Calculated properties

HSE06 predicts that Ir substituting for Co in ScCo [Pm-3m] (1 in 16) (remark: doubtful: the moment doesn't fit the electron count, so bands are partly filled on this k-mesh) has a calculated HOMO-LUMO gap of 0.000 eV, a M_tot per cell of 4.5 μB and a largest atomic spin magnetic moment of 1.484 μB.

AM05 predicts that Y substituting for Ru in RuB2 [Pmmn] (1 in 8) has a DOS within ~0.4 eV of EF of 0.306 states/eV per atom.

HSEsol+SOC predicts that the (010) surface of NbCuSn [Pnma] (7.8 Å film) (remark: doubtful: it includes the strain energy of another functional's geometry) has a surface energy of 1.91 J/m².

LDA predicts that SnIn2Ti5 [#139] (remark: doubtful: it includes the strain energy of another functional's geometry) has a formation energy from the elements of -0.28 eV/atom.

EV93 predicts that Si4C3Ge(0 1 0) surface [#26] (thickness t = 11.3 Å) has a CBM depth below vacuum of 4.21 eV.

r2SCAN gives CuMgP(1 1 0) surface [#216] (thickness t = 10.2 Å) a calculated E_gap of 0.60 eV.

HSE06 gives a neutral Se vacancy (4-fold site) in KCu3Se2 [C2/m] (36-atom cell) a calculated largest spacing between adjacent energy levels near the Fermi level of 1.544 eV and a calculated HOMO-LUMO gap of 1.544 eV.

r2SCAN predicts that Sn3Ge5Si4 [#6] has a DOS within ~0.4 eV of EF of 0.048 states/eV per atom.

MVS gives PtCaSiGe2 [#107] a DOS within ~0.2 eV of EF of 0.298 states/eV per atom.

LDA predicts that InGeO3(10-10) surface [#162] (thickness t = 4.6 Å) has a calculated minimum vertical band gap of 1.044 eV.

LDA gives Zr5TiC6 [P-1] a DOS within ~0.4 eV of EF of 0.163 states/eV per atom.

HSE06 gives a (010) film of Sc2NiAs (about 9 Å thick (on the ordered crystal's own axes), with Pd for the outermost Ni) a DOS within ~0.2 eV of EF of 0.352 states/eV per atom, a DOS spin polarization near EF of -7.24 % and a largest atomic spin magnetic moment of 0.245 μB.